Computed values

At the ωB97M-V//ωB97X-D3(BJ) level, the gas-phase dissociation Si(O)HBr⁺ → SiHBr⁺ + O (remark: not checked against measurements; the ion is at best metastable) shows a 0 K dissociation energy of 4.48 eV. According to HSE06-D3(BJ)//r²SCAN+rVV10, the reaction O-H* + SiH2(NEt2)2 → O-SiH2(NEt2)* + HNEt2 (first ligand exchange) on hydroxylated ZrO₂ (monoclinic) (-111), 4.5 bridging OH/nm^2 (1.33 nm² surface cell) (remark: r2SCAN+rVV10 missed its lab check on barriers; a higher saddle may lie on the way; the by-product is still bonded) has an Ea,rev (from adsorbed products) of 0.01 eV. According to DFT (r2SCAN), an O atom (bonded to 1 In, 1 Ga and 1 Zn; 3.26 Å from the defect) at interstitial H (charge +1; as a hydroxyl; nearest metals Ga at 2.4 Å, Zn at 2.5 Å, Ga at 3.1 Å, In at 3.2 Å and Zn at 3.7 Å) in amorphous In-Ga-Zn-O (In:Ga:Zn = 3:2:1) (remark: such values missed their lab check; a learned potential made the glass) has a nuclear quadrupole coupling constant C_Q of ¹⁷O of 5.21 MHz and an electric field gradient asymmetry parameter of 0.28. At the RPBE//rev-vdW-DF2 level, splitting of an adsorbed CH species into atomic C and atomic H, both adsorbed on Mo(111) (remark: not checked against measurements) shows a reaction energy relative to isolated adsorbed species, without coadsorbate interactions of 0.00 eV. At the r²SCAN+rVV10 level, a surface O atom (bonded to Si, and to N of the adsorbate; 0.4 Å below the adsorbate-free surface's top heavy atom) beside reacted NH (turned into NH2 (with H from the slab, on O)) on amorphous SiO₂ bearing 4.1 OH groups per square nanometer (adsorbed at an areal density of 0.69/nm²) (remark: one small patch, and a learned potential made the glass; the surface is metastable, as it has a lower form; other products may be lower) shows an oxygen–silicon bond length of 1.64 Å and a r(O_surf–N_ads) of 1.46 Å. At the hybrid DFT (HSE06) level, the P_O defect in monoclinic HfO₂ [P2₁/c] (charge 0, spin 1/2, on the O site with 3 Hf at a mean 2.08 Å, about C1 symmetry, nucleus: P with 4 Hf at 2.42 to 2.78 Å and 3 O at 2.59 to 2.76 Å, part of the defect and with the most spin) (remark: this charge is never the stable one; the isotropic part lacks core polarization) shows an A_iso(³¹P) of 128 MHz and a ³¹P dipolar HFC A_dip (A∥ = A_iso + 2A_dip) of 241 MHz. At the PBEsol on r²SCAN geometries level, vacancy-mediated Mo diffusion in hexagonal Re [P6₃/mmc] (substituting for Re, as a complex with a vacant Re site) (remark: the same calculation in r2SCAN missed its lab check on differences between solutes) shows an activation energy of diffusion with equilibrium vacancies of 5.10 eV and a diffusion activation energy at constant vacancy concentration of 1.60 eV. According to LAK on r²SCAN geometries, an In atom (bonded to 6 O; 2.80 Å from the defect) at interstitial H (charge -1; as a hydroxyl; nearest metals Zn at 2.4 Å, Ga at 2.5 Å, Ga at 2.6 Å, In at 2.8 Å and Ga at 2.8 Å) in amorphous In-Ga-Zn-O (In:Ga:Zn = 2:1:2) (remark: such values missed their lab check, which had only other elements; a learned potential made the glass; the structure isn't a minimum in HSE06; it may ionize in a larger cell; metals trap two of the electrons, and in HSE06 such forms are almost never as stable as charge +1; includes a lasting rearrangement of the glass) has a ¹¹⁵In NMR quadrupolar coupling parameter C_Q of 184 MHz. According to ωB97M-V/SMD//B3LYP-D4 with no outer waters, [Hf(OH)₆]²⁻(aq) + C₂H₄O₂(aq) ⇌ [Hf(C₂H₃O₂)(OH)₅]²⁻(aq) + H₂O (ligand, in any protonation state: acetate) (remark: not checked against measurements, and ωB97M-V/SMD's mean absolute error on binding constants is 8.1 log units) has a common logarithm of the reaction equilibrium constant at 25 °C of 5.9 and a standard Gibbs free energy of reaction at 25 °C of -33.9 kJ mol⁻¹. According to HSE06 on r²SCAN geometries, a Ga atom (bonded to 4 O; 3.69 Å from the defect) at an O vacancy (charge +2; the missing O was bonded to 1 In, 1 Ga and 1 Zn; nearest metals Zn at 2.0 Å, Ga at 2.3 Å, In at 2.5 Å, Ga at 3.1 Å and Ga at 3.3 Å) in non-crystalline InGaZnO₄ (remark: such values missed their lab check; a learned potential made the glass) has a ⁷¹Ga NMR quadrupolar coupling parameter C_Q of -10.2 MHz. According to transition-state theory on HSE06-D3(BJ)//r²SCAN+rVV10, the reaction SiH2Cl2(g) → SiHCl2* + H* (dissociative adsorption) at the two atoms of one dimer (bare Si and bare Si) on clean Si(001)-2×1, strained by +1.5% in its plane (2.44 nm² cell) (remark: r2SCAN+rVV10 missed its lab check on barriers) has a common logarithm of the barrier-crossing frequency per free site, in s⁻¹, from the gas at 1 Torr and 400 °C of 3.7, a common logarithm of the barrier-crossing frequency per free site, in s⁻¹, from the gas at 1 Torr and 600 °C of 3.2, a common logarithm of the barrier-crossing frequency per free site, in s⁻¹, from the gas at 1 Torr and 800 °C of 2.9, a common logarithm of the barrier-crossing frequency per free site, in s⁻¹, from the gas at 1 Torr and 1000 °C of 2.8, a log10 k (s⁻¹) for barrier crossing from the adsorbed state, 400 °C of 11.3 and a log10 k (s⁻¹) for barrier crossing from the adsorbed state, 600 °C of 11.5. At the PBE0-D3(BJ)//ωB97X-D3(BJ) level, the gas-phase dissociative ionization e⁻ + BMe(AsH3) → B(AsH3)⁺ + CH3 + 2 e⁻ (remark: not checked against measurements; a ground state's spin is unsure) shows a thermochemical threshold at 0 K of 10.55 eV. At the HISS + transition-state theory with a kT/h prefactor level, near-interface O vacancy in Al₂O₃/GaN(0001) (0.8 Å into the amorphous Al2O3 from interface 1, the Ga face, (0001), of GaN against Al2O3, total charge +1, reaction: H in the O vacancy → the vacancy + H on a nearby anion) (remark: one path at one site in one model; not checked against measurements) shows a log10 of the ZPE-corrected forward rate constant in s⁻¹ at 125 °C of -19.3 and a log10 of the ZPE-corrected forward rate constant in s⁻¹ at 400 °C of -5.9. According to r²SCAN-D4//ωB97X-D3(BJ), the reactant complex of the gas-phase abstraction Ni(tmeda)Cl2 + CH3 → Ni(CH3N(CH2)CH2CH2N(CH3)CH3)Cl2 + CH4 (doublet; tmeda: tetramethylethylenediamine) (remark: not checked against measurements; spin-contaminated) has a relative enthalpy ΔH at 298 K (isolated reactants taken as zero) of -80.0 kJ mol⁻¹. According to scalar-relativistic MP2, the P–W pair (neutral atoms, isolated) (lowest electronic state found, relative to the separated-atom limit) (remark: not checked against measurements) has a pair interaction energy at an interatomic distance of 0.45 Å of 2164.6 eV, a pair interaction energy at an interatomic distance of 0.5 Å of 1554.6 eV, a pair interaction energy at an interatomic distance of 0.6 Å of 847.8 eV, a pair interaction energy at an interatomic distance of 0.7 Å of 499.4 eV and a pair interaction energy at an interatomic distance of 0.8 Å of 308.4 eV. According to r²SCAN on r²SCAN+rVV10 geometries, one HF molecule in Si₂₇C₁₈O₄₅H₅₄ model of organosilicate glass (SiCOH) with a methyl-to-silicon ratio of 2:3 (diffusion bottleneck in a single cell, its center 1.49 Å from the closest atom of the guest-free glass, closest contact d(H–O) = 1.56 Å) (remark: not checked against measurements; the glass is a bond-switching model; what the saddle joins is unconfirmed; a lower path may be missing; the top is approximate, as no saddle converged) has an ETS − E_gas for permeation (TS: highest point of the easiest path through the glass, gas: free-gas reference state) of 0.05 eV and an energy barrier for diffusion along the easiest path through the glass (highest point minus lowest-energy site) of 0.47 eV. According to r²SCAN+rVV10, the reaction Si-CH3 + H2O → Si-OH + CH4 of one molecule with one Si-CH3 bond in hydrogenated amorphous SiC with 42 atomic percent hydrogen (simulated as Si₄₀C₄₄H₆₀) (bond with the minimum transition-state energy among those sampled) (remark: barely checked against measurements; the glass is a bond-switching model; probably about 0.2 eV too low, to judge by coupled cluster on molecules) has an ETS − E(lowest state of the molecule beside the bond) of 1.75 eV. According to ωB97M-V with measured sublimation enthalpies, the reaction Ru(CH3)Cp(CO)2(g) + 14 O3(g) → Ru(s) + 8 CO2(g) + 4 H2(g) + 14 O2(g) (remark: this method missed its lab check) has a reaction enthalpy at 298 K of -56.74 eV. According to HSE06 on r²SCAN geometries, the Shockley partial with its Burgers vector at 30° to the dislocation line in cubic BN [F-43m] (Burgers vector 1/6⟨112⟩, line along ⟨110⟩, glide plane (111), core structure: shuffle set, without the glide set's core column, dipole array with cores 12 Å apart) (remark: this method missed its lab check) has a highest occupied level relative to the bulk VBM, over both cores (bulk band gap 5.79 eV) of 0.44 eV and a lowest unoccupied state above the bulk valence band maximum, over both dislocation cores, for a bulk band gap of 5.79 eV of 2.65 eV. According to DFT (PBEsol), C in fcc Cu (at the Σ3 (111)[1-10] coherent twin STGB) (areal solute density 1.51 atoms/nm²) (remark: the same calculation in r2SCAN missed its lab check; the solute's site lies off the boundary plane) has a min. E_seg, E(most stable segregation site) − E(most stable site in bulk Cu) of -0.04 eV. At the B2GP-PLYP-D3(BJ)//ωB97X-D3(BJ) level, the gas-phase dissociative ionization e⁻ + SiH2BrI → SiHBrI + H⁺ + 2 e⁻ (remark: not checked against measurements) shows a thermochemical threshold at 0 K of 17.21 eV. According to r²SCAN+rVV10 on rescaled rev-vdW-DF2 geometries, the Mo_Ta defect 4.2 Å beneath the Si-terminated (10-12) surface of TaSi₂ (remark: the same calculation in rev-vdW-DF2 missed its lab check on pure metals) has a reaction energy ΔE for host + Mo(s) → Mo-substituted host + Ta(s) of 0.20 eV. According to DFT (r2SCAN), Cl substituting for Mo at the coincidence interface of tetragonal MoSi2(110) with N-terminated wurtzite AlN(000-1) (A = 0.71 nm² per solute, coincidence lattice of 4:9 surface meshes, azimuthal rotation 0.1°, AlN strained by -2.8% and -3.1%) (remark: this method missed its lab check; an idealized interface, with no sites tried inside the AlN; the conductor would break within itself first; the fracture surfaces are metastable) has a Δ(2γ_int) per solute atom in the Rice-Wang model, solute on the MoSi₂ fracture surface (negative = embrittling) of -5.69 eV and a change in Griffith work of interfacial separation due to the solute, per unit area, solute on the MoSi₂ free surface after cleavage of -1.29 J m-2. According to PBE0-D3(BJ)//ωB97X-D3(BJ), the splitting of a free SnClBr₂ molecule into neutral SnClBr and Br fragments (remark: not checked against measurements) has a bond cleavage energy at 0 K of 1.49 eV. According to r²SCAN+rVV10, hydrogen atom adsorbed on the clean (100) facet of TaC (areal density of adsorbates: 0.78 nm⁻²) has a total Bader charge summed over the adsorbate atoms, net of nuclear charge of -0.48 e, an adsorbate-induced work function change of 0.30 eV and a modulus of the adsorbate's Hirshfeld-projected spin magnetic moment of 0.00 μ_B. According to PBEsol on r²SCAN geometries, solute Zn atoms in cubic WN [Pm-3m] (chemical potentials bounded by the elemental phases or spontaneous vacancy formation, competing compounds not considered) (remark: not checked against measurements) has an equilibrium Ea for interstitial diffusion from the ground-state site, W-rich of 5.14 eV and an equilibrium Ea for interstitial diffusion from the ground-state site, N-rich of 5.14 eV. According to RPBE//r²SCAN+rVV10, the reaction MeSH → SMe* + H* (by S-H scission, on the surface's metal atoms; MeSH = methanethiol) on clean (100)-oriented TiN surface (1.16 nm² supercell) (remark: r2SCAN+rVV10 missed its lab check on barriers; a structure isn't fully relaxed) has a surface reaction barrier starting from the adsorbed state of 0.75 eV and a transition-state energy relative to the separated reactants of 0.71 eV. According to r²SCAN ΔSCF on r²SCAN+rVV10 geometries, a surface Rh atom (bonded to 9 Rh, and to F of the adsorbate; level with the adsorbate-free surface's top heavy atom; one of 5 alike) beside reacted SF6 (split into F3S (on Rh) and 3 × F (on Rh)) on bare Rh(111) (coverage 1.01 per nm²) (remark: its lab check passed, but had no case like this; other products may be lower) has a Rh 3d5/2 binding energy (referenced to the Fermi level, calibrated to one measured line) of 306.85 eV, a Rh 3d5/2 core-level shift with respect to the substrate line of -0.37 eV, a Rh 3d5/2 CLS in the initial-state approximation, relative to the substrate peak of -0.38 eV and a final-state contribution to the Rh 3d5/2 core-level shift relative to the substrate peak of 0.01 eV. According to scalar-relativistic r²SCAN, an isolated pair of neutral Si and Y atoms (lowest electronic state found, spin-unrestricted) has a spin-squared expectation value ⟨S²⟩ at 1.1 Å of 0.76, a spin-squared expectation value ⟨S²⟩ at 1.2 Å of 0.76, a spin-squared expectation value ⟨S²⟩ at 1.3 Å of 0.76, a spin-squared expectation value ⟨S²⟩ at 1.4 Å of 0.76, a spin-squared expectation value ⟨S²⟩ at 1.5 Å of 0.75 and a spin-squared expectation value ⟨S²⟩ at 1.6 Å of 0.76. At the r²SCAN+rVV10 level, 3-atom tungsten cluster on the (110) surface of tungsten (lowest-energy structure found, unreacted with the surface) (remark: this method missed its lab check) shows a binding energy per atom relative to isolated adatoms (positive = bound) of 0.23 eV, a detachment energy of one atom to an isolated adatom of 0.45 eV, an energy per atom relative to the bulk metal of 1.23 eV and a mean adsorption energy per atom relative to free atoms (positive = exothermic) of 7.12 eV. At the r²SCAN+rVV10 level, w-ZnO:Ca with Ca at 33.3% of cation sites (zero stress, one Zn₃₂Ca₁₆O₄₈ special quasirandom structure (SQS)) (remark: not checked against measurements) shows a unit-cell dimension a of 3.427 Å and a c-axis lattice parameter of 5.187 Å. At the DFT (PBEsol) level, N at the coincidence interface of Cu(111) with N-terminated WC-type TaN(0001) (A = 0.66 nm² per solute, coincidence lattice of 4:3 surface meshes, azimuthal rotation 30°, TaN strained by -0.6% and -0.6%) (remark: not checked against measurements; an idealized interface, with no sites tried inside the TaN) shows a segregation energy at the most stable site, relative to an interstitial site in bulk Cu (negative = favorable segregation) of -0.03 eV.